Q: What does r²SCAN give for BaRh2Ge4S6 (Pbca)?
A: The rms vibrational amplitude of barium along a single axis at T = 298 K is 0.103 Å, the rms vibrational amplitude of rhodium along a single axis at T = 298 K is 0.060 Å, the rms vibrational amplitude of germanium along a single axis at T = 298 K is 0.075 Å and the rms vibrational amplitude of sulfur along a single axis at T = 298 K is 0.082 Å.

Q: What does r²SCAN give for layered perovskite BaLa2In2O7?
A: The rms vibrational amplitude of barium along a single axis at T = 298 K is 0.096 Å, the rms vibrational amplitude of lanthanum along a single axis at T = 298 K is 0.073 Å, the rms vibrational amplitude of indium along a single axis at T = 298 K is 0.065 Å and the rms vibrational amplitude of oxygen along a single axis at T = 298 K is 0.100 Å.

Q: What does r²SCAN give for sodium gadolinium molybdenum oxide (Na5GdMo4O16) (I4_1/a)?
A: The rms vibrational amplitude of sodium along a single axis at T = 298 K is 0.126 Å, the rms vibrational amplitude of gadolinium along a single axis at T = 298 K is 0.080 Å, the rms vibrational amplitude of molybdenum along a single axis at T = 298 K is 0.088 Å and the rms vibrational amplitude of oxygen along a single axis at T = 298 K is 0.114 Å.

Task: estimate the r²SCAN result for δ-chromium metal.
Answer: rms vibrational amplitude of chromium along a single axis at T = 298 K 0.057 Å

Task: estimate the r²SCAN result for zinc metavanadate (Pbcn).
Answer: rms vibrational amplitude of zinc along a single axis at T = 298 K 0.084 Å, rms vibrational amplitude of vanadium along a single axis at T = 298 K 0.065 Å and rms vibrational amplitude of oxygen along a single axis at T = 298 K 0.079 Å

Task: estimate the r²SCAN result for Cu5Ge (Cmmm).
Answer: rms vibrational amplitude of copper along a single axis at T = 298 K 0.088 Å and rms vibrational amplitude of germanium along a single axis at T = 298 K 0.084 Å

Q: What does r2SCAN+rVV10 give for orthorhombic bismuth(III) selenide (Pnma)?
A: The rms vibrational amplitude of bismuth along a single axis at T = 298 K is 0.127 Å and the rms vibrational amplitude of selenium along a single axis at T = 298 K is 0.116 Å.

Q: What does r2SCAN+rVV10 give for Sr4SbAsO (I4mm)?
A: The rms vibrational amplitude of strontium along a single axis at T = 298 K is 0.110 Å, the rms vibrational amplitude of antimony along a single axis at T = 298 K is 0.095 Å, the rms vibrational amplitude of arsenic along a single axis at T = 298 K is 0.100 Å and the rms vibrational amplitude of oxygen along a single axis at T = 298 K is 0.098 Å.

Q: What does r²SCAN give for PtGaTaO6 (P42nm)?
A: The rms vibrational amplitude of platinum along a single axis at T = 298 K is 0.046 Å, the rms vibrational amplitude of gallium along a single axis at T = 298 K is 0.062 Å, the rms vibrational amplitude of tantalum along a single axis at T = 298 K is 0.056 Å and the rms vibrational amplitude of oxygen along a single axis at T = 298 K is 0.071 Å.

Task: estimate the r²SCAN result for zinc chromate (Cmcm).
Answer: rms vibrational amplitude of zinc along a single axis at T = 298 K 0.087 Å, rms vibrational amplitude of chromium along a single axis at T = 298 K 0.073 Å and rms vibrational amplitude of oxygen along a single axis at T = 298 K 0.096 Å

Task: estimate the r2SCAN+U result for copper cobalt chromium oxide (CuCoCrO4) (P4_122).
Answer: rms vibrational amplitude of copper along a single axis at T = 298 K 0.098 Å, rms vibrational amplitude of cobalt along a single axis at T = 298 K 0.053 Å, rms vibrational amplitude of chromium along a single axis at T = 298 K 0.058 Å and rms vibrational amplitude of oxygen along a single axis at T = 298 K 0.066 Å

Q: What does r2SCAN+U+rVV10 give for vanadyl hydroxide (C2/c)?
A: The rms vibrational amplitude of vanadium along a single axis at T = 298 K is 0.069 Å, the rms vibrational amplitude of oxygen along a single axis at T = 298 K is 0.087 Å and the rms vibrational amplitude of hydrogen along a single axis at T = 298 K is 0.135 Å.

Task: estimate the r2SCAN+rVV10 result for silver gallium telluride (I-42d).
Answer: rms vibrational amplitude of silver along a single axis at T = 298 K 0.171 Å, rms vibrational amplitude of gallium along a single axis at T = 298 K 0.123 Å and rms vibrational amplitude of tellurium along a single axis at T = 298 K 0.125 Å

Q: What does r²SCAN give for zirconium tantalum carbide (Zr3Ta2C5) (R-3m)?
A: The rms vibrational amplitude of zirconium along a single axis at T = 298 K is 0.049 Å, the rms vibrational amplitude of tantalum along a single axis at T = 298 K is 0.053 Å and the rms vibrational amplitude of carbon along a single axis at T = 298 K is 0.059 Å.

Task: estimate the r²SCAN result for titanium nickel bismuth antimonide (Ti3Ni4Bi2Sb2) (I-42m).
Answer: rms vibrational amplitude of titanium along a single axis at T = 298 K 0.070 Å, rms vibrational amplitude of nickel along a single axis at T = 298 K 0.072 Å, rms vibrational amplitude of bismuth along a single axis at T = 298 K 0.073 Å and rms vibrational amplitude of antimony along a single axis at T = 298 K 0.069 Å

Task: estimate the r²SCAN result for Y6Pt13Al4 (Im-3m).
Answer: rms vibrational amplitude of yttrium along a single axis at T = 298 K 0.078 Å, rms vibrational amplitude of platinum along a single axis at T = 298 K 0.074 Å and rms vibrational amplitude of aluminum along a single axis at T = 298 K 0.081 Å

Q: What does r²SCAN give for ordered Hf0.5Zr0.5GeO4 (I-4m2)?
A: The rms vibrational amplitude of hafnium along a single axis at T = 298 K is 0.054 Å, the rms vibrational amplitude of zirconium along a single axis at T = 298 K is 0.055 Å, the rms vibrational amplitude of germanium along a single axis at T = 298 K is 0.056 Å and the rms vibrational amplitude of oxygen along a single axis at T = 298 K is 0.080 Å.

Q: What does r2SCAN+rVV10 give for ilmenite-type TlSbO3?
A: The rms vibrational amplitude of thallium along a single axis at T = 298 K is 0.129 Å, the rms vibrational amplitude of antimony along a single axis at T = 298 K is 0.094 Å and the rms vibrational amplitude of oxygen along a single axis at T = 298 K is 0.112 Å.

Q: What does r²SCAN give for NiHf2S4 (Cm)?
A: The rms vibrational amplitude of nickel along a single axis at T = 298 K is 0.087 Å, the rms vibrational amplitude of hafnium along a single axis at T = 298 K is 0.076 Å and the rms vibrational amplitude of sulfur along a single axis at T = 298 K is 0.077 Å.

Task: estimate the r2SCAN+rVV10 result for Ga2SbP (P-4m2).
Answer: rms vibrational amplitude of gallium along a single axis at T = 298 K 0.095 Å, rms vibrational amplitude of antimony along a single axis at T = 298 K 0.089 Å and rms vibrational amplitude of phosphorus along a single axis at T = 298 K 0.087 Å

Q: What does r2SCAN+rVV10 give for BeSiSb2 (I-42d)?
A: The rms vibrational amplitude of beryllium along a single axis at T = 298 K is 0.101 Å, the rms vibrational amplitude of silicon along a single axis at T = 298 K is 0.089 Å and the rms vibrational amplitude of antimony along a single axis at T = 298 K is 0.087 Å.

Q: What does r²SCAN give for Li4Ga3Si3O12Br (P-43n)?
A: The rms vibrational amplitude of lithium along a single axis at T = 298 K is 0.121 Å, the rms vibrational amplitude of gallium along a single axis at T = 298 K is 0.081 Å, the rms vibrational amplitude of silicon along a single axis at T = 298 K is 0.076 Å, the rms vibrational amplitude of oxygen along a single axis at T = 298 K is 0.094 Å and the rms vibrational amplitude of bromine along a single axis at T = 298 K is 0.136 Å.

Task: estimate the r2SCAN+U result for CaMnTi(PO4)3 (Cc).
Answer: rms vibrational amplitude of calcium along a single axis at T = 298 K 0.108 Å, rms vibrational amplitude of manganese along a single axis at T = 298 K 0.075 Å, rms vibrational amplitude of titanium along a single axis at T = 298 K 0.069 Å, rms vibrational amplitude of phosphorus along a single axis at T = 298 K 0.071 Å and rms vibrational amplitude of oxygen along a single axis at T = 298 K 0.113 Å

Q: What does r²SCAN give for calcium chromium selenide (CaCr2Se4) (P2/m)?
A: The rms vibrational amplitude of calcium along a single axis at T = 298 K is 0.102 Å, the rms vibrational amplitude of chromium along a single axis at T = 298 K is 0.081 Å and the rms vibrational amplitude of selenium along a single axis at T = 298 K is 0.087 Å.